Calculated properties

r²SCAN+rVV10 predicts that the reaction NH3(g) → NH2* + H* (dissociative adsorption; NH2 goes to the Al atom and H to the N atom) at two bonded surface atoms (bare Al and bare N) on clean (10-10) face of AlN (1.23 nm² slab cell) has a Bader atomic charge Q(Al) of the reacting atom in the transition-state structure of 2.51 e and a Bader atomic charge Q(H) of the reacting atom in the transition-state structure of 0.48 e.
r²SCAN+rVV10 predicts that the reaction InMe3 → InC2H6* + CH3* (InMe3 = trimethylindium) on amorphous Al2O3 with 7.2 OH per nm² (1.11 nm² cell) (remark: one patch of a glass that a learned potential made; the slab has a lower form) has a Bader atomic charge of the Al atom taking part in the reaction, at the transition state of 2.60 e, a Bader atomic charge of the O atom taking part in the reaction, at the transition state of -1.40 e, a Bader atomic charge of the In atom taking part in the reaction, at the transition state of 1.36 e and a Bader atomic charge of the C atom taking part in the reaction, at the transition state of -0.48 e.
r²SCAN+rVV10 gives the reaction O-H* + O-AlMe2* → (O)2AlMe* + CH4 (later ligand exchange; following O-H* + AlMe3 → O-AlMe2* + CH4; the grafted Al is bonded to one O and one OH of the surface) on amorphous SiO2 with 4.1 OH/nm² (1.45 nm² slab cell) (remark: one patch of a glass that a learned potential made) a Bader atomic charge Q(Al) of the reacting atom in the transition-state structure of 2.50 e and a Bader atomic charge Q(C) of the reacting atom in the transition-state structure of -0.75 e.